Simulation summary

crystal & space group & theory & result \\
\hline
Mo₃W₂Nb & Cmmm, orthorhombic & DFT (r2SCAN) & NN W–Mo separation 2.73 Å; NN Nb–Mo separation 2.75 Å \\
Ba2CoF6 & Cmce & r2SCAN+U & single-crystal elastic constant C11 136 GPa; single-crystal elastic constant C12 33.9 GPa; single-crystal elastic constant C13 31.9 GPa; single-crystal elastic constant C22 110 GPa; single-crystal elastic constant C23 57.3 GPa; single-crystal elastic constant C33 113 GPa \\